Relaxed structures from a DFT study of Ca on Hf's site next to S on O's site in HfO2 (P21/c); at a 3-fold site of O

They can include metastable forms, forms that only their symmetry keeps from distorting, and reference structures, such as a clean host or a free molecule. Many lattices were held, and may come from another functional. Learned potentials proposed many of the starting structures, and made any amorphous part.

A supercell with the defect (1 Ca, 31 Hf, 63 O and 1 S atoms, charge +2), relaxed in r2SCAN:
96
Lattice="1.7293 0 -10.4475 9.3624 0 5.2101 -5.1136 -10.3633 0.0068" pbc="T T T"
Hf -2.682 -10.236 -8.844
O -0.758 -6.137 -8.729
O 4.291 -0.882 -8.632
O 1.108 -9.03 -7.906
O 1.013 -3.843 -7.947
O 1.591 -6.49 -7.696
O 1.508 -1.328 -7.699
O -1.721 -9.403 -7.128
O 3.339 -4.253 -7.063
Hf 5.029 -5.356 -6.763
Hf 5.065 -0.205 -6.752
Hf -0.02 -5.393 -6.738
Hf 2.229 -7.997 -6.263
Hf 2.167 -2.792 -6.292
Hf 7.281 -2.797 -6.328
O -1.229 -6.854 -5.966
O 3.916 -6.904 -6.041
O 3.862 -1.66 -6.011
O 5.69 -3.871 -5.363
O 0.61 -9.106 -5.334
O 0.624 -3.938 -5.332
O 5.671 -9.158 -5.21
O 1.109 -6.442 -5.123
O 6.132 -6.33 -5.093
O 1.096 -1.247 -5.101
O 6.225 -1.248 -5.149
O -2.173 -8.692 -4.406
O 2.913 -8.601 -4.379
O 8.001 -3.457 -4.429
O 2.929 -3.438 -4.417
Hf 9.709 -2.401 -4.162
Hf -0.462 -7.575 -4.137
Hf 4.682 -7.553 -4.133
Hf -0.469 -2.37 -4.143
Hf 4.657 -2.367 -4.149
Hf -3.387 -10.176 -3.722
Hf 1.781 -10.154 -3.743
Hf 1.809 -4.989 -3.724
Hf 6.844 -4.968 -3.719
O 8.62 -0.83 -3.451
O 3.5 -6.032 -3.43
O 3.522 -0.839 -3.383
O -1.757 -6.26 -3.173
O 0.213 -9.041 -2.738
O 5.242 -9.02 -2.659
O 5.297 -3.862 -2.721
O 0.191 -3.837 -2.732
O 0.691 -6.501 -2.545
O 5.804 -6.53 -2.504
O 5.894 -1.397 -2.54
O 0.729 -1.329 -2.471
O 2.446 -9.542 -1.776
O 2.46 -4.367 -1.791
O 7.63 -4.352 -1.831
O -2.498 -9.468 -1.704
Hf -0.78 -5.22 -1.63
Hf 4.466 -0.259 -1.568
Hf 4.231 -5.398 -1.531
Hf 9.288 -0.202 -1.508
Hf 1.354 -7.969 -1.121
Hf 6.423 -7.984 -1.077
Hf 6.466 -2.876 -1.085
Hf 1.376 -2.788 -1.082
O 3.156 -1.829 -0.906
O 3.054 -6.909 -0.818
O 8.171 -1.769 -0.816
S -2.59 -10.037 -0.151
O 4.861 -9.111 -0.109
O -0.158 -9.033 -0.117
O -0.214 -3.897 -0.111
O 4.882 -3.938 -0.098
O -0.003 -6.411 -0.017
O 5.371 -6.446 0.09
O 0.174 -1.333 0.136
O 5.435 -1.261 0.096
O -2.793 -8.627 0.659
O 2.04 -8.589 0.829
O 7.225 -3.539 0.829
O 2.093 -3.413 0.814
Hf 3.771 -7.548 1.088
Hf 3.836 -2.376 1.079
Hf -1.11 -7.543 1.26
Hf 0.955 -10.157 1.544
Hf 5.97 -5.016 1.541
Hf 0.889 -4.885 1.514
O 2.49 -6.05 1.761
O 7.757 -0.873 1.796
O 4.423 -9.094 2.44
O 4.467 -3.801 2.49
O 4.755 -6.38 2.588
O 4.903 -1.303 2.696
O 1.657 -9.518 3.451
O 6.714 -4.447 3.513
Hf 8.504 -0.204 3.728
Ca 5.414 -7.798 4.033
O 7.286 -1.76 4.362

A supercell with the defect (1 Ca, 31 Hf, 63 O and 1 S atoms, charge +2), relaxed in HSE06:
96
Lattice="1.7293 0 -10.4475 9.3624 0 5.2101 -5.1136 -10.3633 0.0068" pbc="T T T"
Hf -2.682 -10.245 -8.841
O -0.763 -6.145 -8.71
O 4.286 -0.891 -8.618
O 1.025 -3.843 -7.956
O 1.12 -9.027 -7.911
O 1.581 -6.488 -7.688
O 1.501 -1.324 -7.694
O -1.715 -9.393 -7.14
O 3.351 -4.233 -7.082
Hf 5.023 -5.355 -6.762
Hf 5.058 -0.205 -6.753
Hf -0.026 -5.393 -6.736
Hf 2.233 -7.998 -6.26
Hf 2.172 -2.792 -6.292
Hf 7.282 -2.796 -6.329
O 3.906 -6.886 -6.02
O -1.237 -6.843 -5.95
O 3.852 -1.645 -5.995
O 5.698 -3.868 -5.371
O 0.62 -9.104 -5.339
O 0.636 -3.936 -5.342
O 5.68 -9.161 -5.207
O 1.098 -6.445 -5.117
O 6.127 -6.33 -5.088
O 1.086 -1.249 -5.095
O 6.213 -1.249 -5.143
O -2.169 -8.703 -4.412
O 2.924 -8.618 -4.396
O 2.943 -3.458 -4.439
O 8.013 -3.476 -4.45
Hf 4.652 -2.365 -4.152
Hf 9.703 -2.401 -4.167
Hf -0.468 -7.575 -4.135
Hf 4.681 -7.556 -4.132
Hf -0.477 -2.371 -4.146
Hf -3.389 -10.181 -3.725
Hf 1.783 -10.154 -3.743
Hf 1.815 -4.992 -3.727
Hf 6.847 -4.968 -3.719
O 3.49 -6.052 -3.412
O 3.512 -0.85 -3.368
O 8.608 -0.849 -3.435
O -1.76 -6.264 -3.165
O 0.217 -9.047 -2.74
O 5.25 -9.024 -2.662
O 5.307 -3.864 -2.729
O 0.2 -3.842 -2.743
O 0.685 -6.501 -2.541
O 5.795 -6.531 -2.499
O 5.883 -1.394 -2.534
O 0.718 -1.329 -2.467
O 2.459 -9.522 -1.796
O 2.472 -4.349 -1.813
O 7.639 -4.337 -1.846
O -2.509 -9.484 -1.685
Hf -0.777 -5.215 -1.639
Hf 4.461 -0.263 -1.565
Hf 4.227 -5.399 -1.532
Hf 9.283 -0.201 -1.51
Hf 1.356 -7.973 -1.12
Hf 6.426 -7.985 -1.075
Hf 6.47 -2.877 -1.085
Hf 1.385 -2.787 -1.084
O 3.145 -1.814 -0.889
O 3.035 -6.886 -0.796
O 8.159 -1.752 -0.8
S -2.588 -10.023 -0.146
O 4.872 -9.113 -0.116
O -0.15 -9.033 -0.121
O -0.199 -3.895 -0.122
O 4.893 -3.938 -0.106
O -0.025 -6.409 -0.015
O 5.359 -6.45 0.094
O 0.168 -1.333 0.141
O 5.426 -1.262 0.101
O -2.779 -8.621 0.64
O 2.055 -8.611 0.808
O 7.235 -3.552 0.808
O 2.105 -3.43 0.797
Hf 3.764 -7.544 1.087
Hf 3.831 -2.37 1.079
Hf -1.111 -7.537 1.268
Hf 0.959 -10.156 1.546
Hf 5.973 -5.014 1.539
Hf 0.895 -4.879 1.515
O 2.475 -6.068 1.784
O 7.745 -0.891 1.814
O 4.431 -9.096 2.431
O 4.479 -3.797 2.481
O 4.747 -6.372 2.59
O 4.894 -1.298 2.702
O 1.671 -9.499 3.434
O 6.729 -4.422 3.487
Hf 8.5 -0.205 3.728
Ca 5.406 -7.797 4.029
O 7.274 -1.741 4.381

A supercell with the defect (1 Ca, 31 Hf, 63 O and 1 S atoms, charge +2), relaxed in PBEsol:
96
Lattice="1.7293 0 -10.4475 9.3624 0 5.2101 -5.1136 -10.3633 0.0068" pbc="T T T"
Hf -2.685 -10.228 -8.847
O -0.758 -6.135 -8.724
O 4.298 -0.867 -8.647
O 1.106 -9.03 -7.901
O 1.017 -3.843 -7.944
O 1.595 -6.492 -7.695
O 1.508 -1.33 -7.704
O -1.725 -9.415 -7.12
O 3.343 -4.257 -7.064
Hf 5.035 -5.365 -6.763
Hf -0.017 -5.399 -6.739
Hf 5.069 -0.209 -6.749
Hf 2.227 -8.002 -6.264
Hf 2.166 -2.799 -6.295
Hf 7.281 -2.803 -6.328
O -1.227 -6.86 -5.972
O 3.915 -6.905 -6.038
O 3.866 -1.668 -6.02
O 5.695 -3.877 -5.36
O 0.61 -9.109 -5.332
O 0.624 -3.939 -5.33
O 5.666 -9.162 -5.211
O 6.225 -1.248 -5.151
O 1.108 -6.441 -5.124
O 6.133 -6.336 -5.095
O 1.097 -1.244 -5.105
O -2.174 -8.685 -4.401
O 2.914 -8.6 -4.379
O 8.006 -3.459 -4.431
O 2.933 -3.438 -4.421
Hf 4.661 -2.363 -4.151
Hf 9.711 -2.396 -4.16
Hf -0.459 -7.567 -4.138
Hf 4.683 -7.549 -4.131
Hf -0.468 -2.364 -4.145
Hf -3.389 -10.172 -3.719
Hf 1.778 -10.149 -3.742
Hf 1.807 -4.982 -3.725
Hf 6.843 -4.966 -3.72
O 3.497 -6.031 -3.428
O 3.522 -0.839 -3.386
O 8.619 -0.828 -3.449
O -1.748 -6.242 -3.191
O 0.212 -9.037 -2.736
O 5.241 -9.016 -2.658
O 5.298 -3.86 -2.721
O 0.194 -3.834 -2.73
O 0.691 -6.502 -2.544
O 5.803 -6.53 -2.505
O 5.893 -1.397 -2.543
O 0.723 -1.333 -2.478
O 2.446 -9.542 -1.777
O 2.465 -4.36 -1.793
O 7.631 -4.353 -1.831
O -2.505 -9.481 -1.705
Hf -0.776 -5.221 -1.633
Hf 4.465 -0.253 -1.571
Hf 4.233 -5.401 -1.531
Hf 9.292 -0.206 -1.508
Hf 1.352 -7.971 -1.119
Hf 6.422 -7.989 -1.076
Hf 6.465 -2.877 -1.087
Hf 1.369 -2.79 -1.082
O 3.14 -1.812 -0.898
O 3.051 -6.907 -0.815
O 8.17 -1.767 -0.817
S -2.583 -10.067 -0.134
O 4.863 -9.111 -0.108
O -0.164 -9.032 -0.113
O -0.214 -3.896 -0.108
O 4.879 -3.935 -0.099
O -0.001 -6.409 -0.017
O 5.369 -6.443 0.087
O 0.175 -1.331 0.132
O 5.433 -1.259 0.093
O -2.8 -8.632 0.671
O 2.039 -8.587 0.827
O 7.224 -3.533 0.825
O 2.096 -3.411 0.815
Hf 3.775 -7.545 1.089
Hf 3.842 -2.374 1.078
Hf -1.113 -7.542 1.259
Hf 0.949 -10.152 1.542
Hf 5.971 -5.01 1.539
Hf 0.891 -4.884 1.515
O 2.495 -6.053 1.767
O 7.751 -0.873 1.796
O 4.416 -9.096 2.439
O 4.468 -3.805 2.491
O 4.765 -6.389 2.592
O 4.9 -1.306 2.694
O 1.656 -9.52 3.449
O 6.718 -4.443 3.508
Hf 8.503 -0.21 3.726
Ca 5.402 -7.822 4.041
O 7.283 -1.759 4.365

A supercell with the defect (1 Ca, 31 Hf, 63 O and 1 S atoms, charge +2), relaxed in RPBE:
96
Lattice="1.7293 0 -10.4475 9.3624 0 5.2101 -5.1136 -10.3633 0.0068" pbc="T T T"
Hf -2.687 -10.221 -8.847
O -0.751 -6.125 -8.766
O 4.302 -0.858 -8.661
O 1.095 -9.031 -7.896
O 0.995 -3.84 -7.937
O 1.607 -6.495 -7.706
O 1.518 -1.334 -7.704
O -1.729 -9.417 -7.11
O 3.317 -4.288 -7.032
Hf 5.036 -5.36 -6.764
Hf 5.069 -0.207 -6.751
Hf -0.014 -5.394 -6.742
Hf 2.226 -7.999 -6.264
Hf 2.161 -2.794 -6.289
Hf 7.285 -2.8 -6.326
O 3.937 -6.936 -6.076
O -1.218 -6.868 -5.987
O 3.877 -1.687 -6.041
O 5.676 -3.879 -5.355
O 0.597 -9.111 -5.328
O 0.608 -3.945 -5.319
O 5.67 -9.149 -5.214
O 6.241 -1.246 -5.161
O 1.122 -6.438 -5.131
O 6.15 -6.335 -5.106
O 1.11 -1.241 -5.108
O -2.179 -8.677 -4.397
O 2.903 -3.402 -4.38
O 7.977 -3.417 -4.393
O 2.892 -8.563 -4.344
Hf 9.713 -2.399 -4.16
Hf -0.458 -7.571 -4.14
Hf 4.687 -7.549 -4.138
Hf -0.463 -2.367 -4.139
Hf 4.66 -2.368 -4.149
Hf -3.383 -10.17 -3.716
Hf 1.781 -10.152 -3.746
Hf 1.802 -4.986 -3.719
Hf 6.842 -4.969 -3.723
O 3.522 -5.993 -3.465
O 8.646 -0.79 -3.486
O 3.542 -0.814 -3.409
O -1.764 -6.268 -3.17
O 0.209 -9.029 -2.736
O 5.226 -9.011 -2.652
O 5.283 -3.858 -2.712
O 0.173 -3.831 -2.716
O 5.914 -1.404 -2.553
O 0.695 -6.501 -2.55
O 5.818 -6.531 -2.515
O 0.745 -1.331 -2.478
O 2.436 -4.4 -1.751
O 7.613 -4.382 -1.807
O 2.415 -9.584 -1.734
O -2.479 -9.449 -1.713
Hf -0.794 -5.229 -1.617
Hf 4.479 -0.253 -1.575
Hf 4.233 -5.398 -1.531
Hf 9.288 -0.204 -1.505
Hf 1.352 -7.963 -1.121
Hf 6.419 -7.984 -1.076
Hf 6.465 -2.879 -1.084
Hf 1.369 -2.788 -1.077
O 3.086 -6.955 -0.857
O 3.17 -1.845 -0.936
O 8.196 -1.806 -0.847
S -2.585 -10.072 -0.147
O 4.847 -9.114 -0.098
O -0.173 -9.037 -0.114
O -0.231 -3.901 -0.095
O 4.868 -3.941 -0.09
O 0.01 -6.415 -0.025
O 5.384 -6.44 0.086
O 0.182 -1.326 0.129
O 5.454 -1.261 0.09
O -2.811 -8.646 0.689
O 2.075 -3.381 0.845
O 2.004 -8.541 0.871
O 7.211 -3.519 0.868
Hf 3.775 -7.555 1.092
Hf 3.844 -2.379 1.075
Hf -1.113 -7.551 1.252
Hf 0.952 -10.157 1.543
Hf 5.969 -5.021 1.546
Hf 0.886 -4.889 1.514
O 2.518 -6.015 1.719
O 7.784 -0.831 1.757
O 4.421 -9.085 2.459
O 4.457 -3.805 2.497
O 4.764 -6.397 2.587
O 4.913 -1.31 2.685
O 1.634 -9.558 3.488
O 6.675 -4.51 3.574
Hf 8.513 -0.197 3.728
Ca 5.457 -7.784 4.037
O 7.316 -1.804 4.316
